TASK gives rock-salt YN [Fm-3m] a calculated band gap of 1.14 eV. As measured, it has a band gap of 1.5 eV.